Simulation summary

Compound	Symmetry	Method	Result
Sc2Ru3Ga5	C2/c	r²SCAN	3d orbital population per Sc atom (occupied states) 1.8; centroid of the occupied Sc 3d PDOS (EF = 0) -1.96 eV; 4d orbital population per Ru atom (occupied states) 7.5; centroid of the occupied Ru 4d PDOS (EF = 0) -2.16 eV; 4s orbital population per Ga atom (occupied states) 1.1; centroid of the occupied Ga 4s PDOS (EF = 0) -6.86 eV
Ca2HgAsP	Cmc21	r²SCAN	5d orbital population per Hg atom (occupied states) 9.9; band center ε_5d − E_VBM of occupied Hg states -7.50 eV; 4s orbital population per As atom (occupied states) 1.8; band center ε_4s − E_VBM of occupied As states -10.34 eV; 4p orbital population per As atom (occupied states) 4.7; band center ε_4p − E_VBM of occupied As states -1.91 eV
SrSb6S8I4	P-1	r2SCAN+rVV10	5s orbital population per Sb atom (occupied states) 1.8; band center ε_5s − E_VBM of occupied Sb states -8.09 eV; 5p orbital population per Sb atom (occupied states) 2.4; 3p orbital population per S atom (occupied states) 4.6; band center ε_3p − E_VBM of occupied S states -2.52 eV; 5p orbital population per I atom (occupied states) 5.3
cobalt nickel silver nitride CoNi₂AgN	P4/mmm	r²SCAN	3d orbital population per Co atom (occupied states) 7.6; centroid of the occupied Co 3d PDOS (EF = 0) -2.68 eV; 3d orbital population per Ni atom (occupied states) 8.8; centroid of the occupied Ni 3d PDOS (EF = 0) -1.73 eV; 4d orbital population per Ag atom (occupied states) 9.8; centroid of the occupied Ag 4d PDOS (EF = 0) -4.97 eV
ordered PdSn₀.₇₅Ge₀.₂₅	Pm	r²SCAN	4s orbital population per Ge atom (occupied states) 1.5; centroid of the occupied Ge 4s PDOS (EF = 0) -8.68 eV; 4p orbital population per Ge atom (occupied states) 2.6; centroid of the occupied Ge 4p PDOS (EF = 0) -3.63 eV
Y6PdAg5	Cmmm	r²SCAN	4d orbital population per Y atom (occupied states) 2.1; centroid of the occupied Y 4d PDOS (EF = 0) -1.95 eV; 4d orbital population per Pd atom (occupied states) 9.3; centroid of the occupied Pd 4d PDOS (EF = 0) -3.29 eV; 4d orbital population per Ag atom (occupied states) 9.7; centroid of the occupied Ag 4d PDOS (EF = 0) -5.25 eV
LaRh2In	P63/mmc	r²SCAN	5s orbital population per In atom (occupied states) 1.2; centroid of the occupied In 5s PDOS (EF = 0) -6.02 eV; 5p orbital population per In atom (occupied states) 1.9; centroid of the occupied In 5p PDOS (EF = 0) -2.81 eV
La-Sc-Pd-Sn compound La₂ScPd₃Sn₄	P4̄m2	r²SCAN	5d orbital population per La atom (occupied states) 2.0; centroid of the occupied La 5d PDOS (EF = 0) -2.12 eV; 4f orbital population per La atom (occupied states) 0.2; centroid of the occupied La 4f PDOS (EF = 0) -1.42 eV; 3d orbital population per Sc atom (occupied states) 1.7; centroid of the occupied Sc 3d PDOS (EF = 0) -1.54 eV
Co4Ni8Rh	C2/m	r²SCAN	3d orbital population per Co atom (occupied states) 7.7; centroid of the occupied Co 3d PDOS (EF = 0) -2.94 eV; 3d orbital population per Ni atom (occupied states) 8.8; centroid of the occupied Ni 3d PDOS (EF = 0) -2.38 eV; 4d orbital population per Rh atom (occupied states) 8.4; centroid of the occupied Rh 4d PDOS (EF = 0) -3.40 eV
nickel rhodium platinum germanide NiRhPtGe	Fmmm	r²SCAN	3d orbital population per Ni atom (occupied states) 8.8; centroid of the occupied Ni 3d PDOS (EF = 0) -1.92 eV; 4d orbital population per Rh atom (occupied states) 8.4; centroid of the occupied Rh 4d PDOS (EF = 0) -2.75 eV; 5d orbital population per Pt atom (occupied states) 9.0; centroid of the occupied Pt 5d PDOS (EF = 0) -3.78 eV
C₁₆H₂₀CoN₁₄	P1̄	r2SCAN+rVV10	1s orbital population per H atom (occupied states) 0.6; band center ε_1s − E_VBM of occupied H states -6.75 eV
cobalt phosphide CoP	Cmc2₁	r²SCAN	3d orbital population per Co atom (occupied states) 8.0; centroid of the occupied Co 3d PDOS (EF = 0) -2.41 eV; 3p orbital population per P atom (occupied states) 3.5; centroid of the occupied P 3p PDOS (EF = 0) -5.02 eV
ordered Sr₀.₅Ca₀.₅CdO₂	Cmmm	r²SCAN	4d orbital population per Cd atom (occupied states) 10; band center ε_4d − E_VBM of occupied Cd states -7.04 eV; 2p orbital population per O atom (occupied states) 5.3; band center ε_2p − E_VBM of occupied O states -1.62 eV
La-Zr-Pd-Al compound LaZrPd₄Al₂	P6̄m2	r²SCAN	4d orbital population per Pd atom (occupied states) 9.3; centroid of the occupied Pd 4d PDOS (EF = 0) -3.70 eV; 3p orbital population per Al atom (occupied states) 2.2; centroid of the occupied Al 3p PDOS (EF = 0) -2.94 eV
C12H22N4	P-1	r2SCAN+rVV10	2p orbital population per C atom (occupied states) 2.8; band center ε_2p − E_VBM of occupied C states -5.90 eV; 1s orbital population per H atom (occupied states) 0.7; band center ε_1s − E_VBM of occupied H states -6.07 eV; 2p orbital population per N atom (occupied states) 3.6; band center ε_2p − E_VBM of occupied N states -4.93 eV
RhIr2Al3	P4/mmm	r²SCAN	4d orbital population per Rh atom (occupied states) 8.5; centroid of the occupied Rh 4d PDOS (EF = 0) -3.70 eV; 5d orbital population per Ir atom (occupied states) 8.2; centroid of the occupied Ir 5d PDOS (EF = 0) -4.13 eV; 3p orbital population per Al atom (occupied states) 2.1; centroid of the occupied Al 3p PDOS (EF = 0) -5.45 eV
V4C2SbS	P-6m2	r²SCAN	3d orbital population per V atom (occupied states) 3.9; centroid of the occupied V 3d PDOS (EF = 0) -2.90 eV; 2p orbital population per C atom (occupied states) 3.4; centroid of the occupied C 2p PDOS (EF = 0) -4.53 eV; 5s orbital population per Sb atom (occupied states) 1.6; centroid of the occupied Sb 5s PDOS (EF = 0) -10.23 eV
P₂Te₂O₉	Cc	r²SCAN	2p orbital population per O atom (occupied states) 4.9; band center ε_2p − E_VBM of occupied O states -3.17 eV
C5H6AgNO3	P21/c	r2SCAN+rVV10	4d orbital population per Ag atom (occupied states) 9.8; band center ε_4d − E_VBM of occupied Ag states -1.93 eV; 2p orbital population per C atom (occupied states) 2.5; band center ε_2p − E_VBM of occupied C states -5.67 eV; 2p orbital population per O atom (occupied states) 4.7; band center ε_2p − E_VBM of occupied O states -4.00 eV
potassium chromium tin chloride KCrSn₂Cl₈	P1̄	r2SCAN+U+rVV10	3p orbital population per K atom (occupied states) 6.0; band center ε_3p − E_VBM of occupied K states -12.27 eV; 3d orbital population per Cr atom (occupied states) 4.5; band center ε_3d − E_VBM of occupied Cr states -2.61 eV; 5s orbital population per Sn atom (occupied states) 1.9; band center ε_5s − E_VBM of occupied Sn states -4.34 eV
C₈H₆N₄O₂	P2₁/c	r2SCAN+rVV10	2p orbital population per N atom (occupied states) 3.2; band center ε_2p − E_VBM of occupied N states -4.83 eV
SiP₂O₇	P2₁/c	r²SCAN	3p orbital population per Si atom (occupied states) 1.0; band center ε_3p − E_VBM of occupied Si states -7.40 eV; 3p orbital population per P atom (occupied states) 1.1; band center ε_3p − E_VBM of occupied P states -6.47 eV; 2p orbital population per O atom (occupied states) 5.0; band center ε_2p − E_VBM of occupied O states -3.56 eV
Ni-Al compound Ni₅Al₆	Immm	r²SCAN	3d orbital population per Ni atom (occupied states) 9.0; centroid of the occupied Ni 3d PDOS (EF = 0) -2.47 eV; 3p orbital population per Al atom (occupied states) 2.3; centroid of the occupied Al 3p PDOS (EF = 0) -4.30 eV
K2Sn(BO3)2	R-3m	r²SCAN	3p orbital population per K atom (occupied states) 6.0; band center ε_3p − E_VBM of occupied K states -11.89 eV; 5s orbital population per Sn atom (occupied states) 0.6; band center ε_5s − E_VBM of occupied Sn states -8.28 eV; 5p orbital population per Sn atom (occupied states) 1.0; band center ε_5p − E_VBM of occupied Sn states -5.52 eV